DFT results

| Compound | Space group | Method | Electronic density of states at the Fermi level N(E$_{F}$) [per eV per atom] |
|---|---|---|---|
| B$_{2}$CPd$_{2}$Y | I4/mmm | r²SCAN | 0.47 |
| CaCu$_{9}$Sc$_{2}$ | R$\bar{3}$m | r²SCAN | 0.64 |
| Ba$_{8}$Pt$_{3}$Si$_{43}$ | R32 | r²SCAN | 0.23 |
| La$_{6}$SSb$_{2}$Te$_{3}$ | C2/m | r²SCAN+rVV10 | 0.36 |
| Al$_{24}$Pd$_{9}$Sc$_{4}$ | P$\bar{1}$ | r²SCAN | 0.22 |
| CoRhSb$_{2}$ | Pmma | r²SCAN | 0.46 |
| PdSn$_{3}$Sr$_{2}$ | Cm | r²SCAN | 0.27 |
| CePd2Si | Pnma | r²SCAN | 0.63 |
| NRhTi$_{2}$ | R$\bar{3}$m | r²SCAN | 0.86 |
| La2GaSe | Cmcm | r²SCAN+rVV10 | 0.56 |
| Fe5NiPt6 | Cmmm | r²SCAN | 0.46 |
| As$_{3}$SY$_{4}$ | I4/mmm | r²SCAN | 0.21 |
| RhSnU | P$\bar{6}$2m | r²SCAN | 0.83 |
| CrO$_{4}$Ru | Cmmm | r²SCAN+U | 0.34 |
| Cr$_{2}$PuSe$_{6}$Tl$_{3}$ | C2/m | r²SCAN+rVV10 | 0.079 |
| gamma′-AlNi$_{3}$ | Pm$\bar{3}$m | r²SCAN | 0.51 |